First-principles data

LDA gives a substitutional lead impurity at the germanium site in Sc3NiGa3Ge2 (P31m) (1 in 6) a density of states within about 0.4 eV of the Fermi level of 0.498 states/eV per atom.
HSE06 predicts that FeNi2W (P4/mmm) has a calculated band gap of 0.00 eV.
LDA predicts that a substitutional tin impurity at the lead site in Rb2PbTe2 (Ibam) (1 in 6) has a calculated widest gap near the Fermi level of 1.193 eV and a calculated gap between filled and empty levels of 1.193 eV.
r2SCAN predicts that the Pd2Au6Al(100) surface (C2/m) (14.1 Å film) has a mean distance to the nearest neighbour of 2.679 Å, a distance between the film's outermost nuclei of 12.83 Å and a shortest distance between two atoms of 2.511 Å.
r2SCAN predicts that Zn2SnPbAs2Sb2 (C2) has a mean distance from Sn to its 4 nearest neighbours of 2.738 Å and a mean distance from Pb to its 4 nearest neighbours of 2.822 Å.
AM05 predicts that CoPd5HfGe4 (Amm2) (remark: doubtful: it includes the strain energy of another functional's geometry) has a formation energy of -0.54 eV/atom.
r2SCAN predicts that YNb2Al4 (I4/mmm) has a lattice constant a of 6.887 Å and a lattice constant c of 5.471 Å.
N12 predicts that a substitutional zinc impurity at the aluminum site in Zr3In2Al (P4/mmm) (1 in 4) has a density of states within about 0.4 eV of the Fermi level of 0.719 states/eV per atom.
PBEsol+DMFT predicts that Nb2CuAl3 (P6_3/mmc) has a largest lasting moment of a d shell in the paramagnet of 0.078 μB, a largest instantaneous moment of a d shell of 1.734 μB and a mass enhancement of the quasiparticles of 1.086.
r2SCAN+rVV10 predicts that an isolated sheet of BiAsSe3 (R3m) (2 layers) has an ionization potential of 5.73 eV.
r2SCAN predicts that a neutral platinum vacancy defect (next to 4 Pt, 4 Ta and 4 Zn) in TaPt4Zn3 (P4/mmm) (32-atom cell) has a density of states within about 0.4 eV of the Fermi level of 0.350 states/eV per atom.
PET-OMat-S (machine-learned potential) predicts that a neutral hafnium vacancy defect (site 3 of 3) in Hf6TiC7 (R-3m) (42-atom cell, from the pure elements) has a formation energy of 9.16 eV.